First-principles data

compound & space group & functional & ε∞ \\
\hline
monoclinic Mn5V4O12 & No. 15 & HSE06, on the structure from r²SCAN+U & 4.73 \\